Calculated properties

## Ge$_3$Si (Pmma), -1.5% equibiaxial strain in (010)
DFT-r2SCAN results
remark: without LO-TO splitting
highest optical phonon frequency at Γ: 414 cm⁻¹

## Sr2CdSi (Amm2)
HSEsol results
remark: without LO-TO splitting
highest optical phonon frequency at Γ: 234 cm⁻¹

## HfZrRuZn (I4/mmm)
PBEsol+DMFT results
computed bandgap energy: 0.0 eV

## Cd$_4$Pb$_2$SSe$_5$ (P3m1)
DFT-r2SCAN results
volume: 31 Å³ per atom

## BeHgZn2S4 (R3m, no. 160)
DD-RSH-CAM+SOC results
computed E$_g$ (direct): 2.421 eV

## 10H-zinc monosulfide, +0.75% equibiaxial strain in (11-20)
DD-r2SCANH results
computed bandgap energy: 3.9 eV
measured: ZnS (sphalerite, F-43m): band gap = 3.8 eV (p-type)

## SnSi4O9 (C2), on the lattice of SnGe4O9
AM05 results
computed E$_g$ (direct): 3.891 eV

## NaGaGeO$_4$ (I-4)
SCAN+rVV10 results
m$_e$*: 0.40 m₀

## Sr$_4$AuGa (P4/mmm)
MACE-MPA-0 (machine-learned potential) results
modulus of rigidity (Hill average): 13.56 GPa
aggregate Young's modulus Y (VRH): 33.74 GPa
C$_{11}$: 51.78 GPa
C$_{12}$: 10.41 GPa
C$_{13}$: 11.95 GPa
C$_{33}$: 30.40 GPa

## BeCdSn$_2$P$_4$ (I-4)
PET-OMAD-S (machine-learned potential) results
modulus of rigidity (Hill average): 33.65 GPa
aggregate Young's modulus Y (VRH): 86.78 GPa
C$_{11}$: 97.14 GPa
C$_{12}$: 53.57 GPa
C$_{13}$: 53.72 GPa
C$_{33}$: 102.6 GPa

## Mn2CoGe (F-43m), -1.5% uniaxial strain along [001]
DFT-r2SCAN results
volume: 13 Å³ per atom

## Be$_4$SeTe$_3$ (P-4m2), under 4 GPa
PET-OMAD-S (machine-learned potential) results
remark: without LO-TO splitting
highest optical phonon frequency at Γ: 594 cm⁻¹

## FePO (P2$_1$/c)
DFT-r2SCAN results
lowest zone-center optical phonon frequency (negative if imaginary): 144.2 cm⁻¹

## Zr2N2S (P-3m1)
PET-OMAD-S (machine-learned potential) results
formation energy per atom: -1.9 eV atom⁻¹

## InGa$_2$P$_2$Bi (Cm)
DFT-r2SCAN results
remark: without LO-TO splitting
highest optical phonon frequency at Γ: 354 cm⁻¹

## Ta$_5$NbCN$_2$ (P3m1)
PET-OMat-S (machine-learned potential) results
C$_{44}$: 83.52 GPa
VRH Poisson's ratio: 0.326
aggregate compressional wave velocity V$_P$: 5.149 km/s
polycrystalline transverse sound velocity: 2.616 km/s
Debye temperature from elastic wave velocities: 364.6 K